With PBE0@PBE, we obtain for the (010) beta-Ga2Se3 surface (slab thickness = 11.7 Å) a calculated band gap of 2.90 eV. As measured, bulk Ga2Se3 (β, Cc) has a band gap of 1.96 eV (300 K, indirect, electroabsorption).

With HSE06@PBE, we obtain for AlB2N3 (P3m1) a calculated band gap of 4.36 eV.

With HSE06, we obtain for Na3Cl2Br (P-6m2, No. 187) a calculated band gap of 5.12 eV.

With r2SCAN, we obtain for Suzuki phase MnNa6Cl8 a calculated band gap of 3.78 eV.